First-principles data

compound, system, theory, ¹¹B nuclear quadrupole coupling eQV_zz/h [MHz], ∫(ρ↑ − ρ↓) dV over the atom's Voronoi cell [electrons]
zincblende BN, "magnesium incorporated on the boron sublattice, charge 0, spin 1/2, about C3v symmetry, nucleus: B with 4 N at 1.55 to 1.57 Å, 2.74 Å from the atom with the most spin, mean of 3 alike", r²SCAN on HSE06 geometries, -0.11, -0.003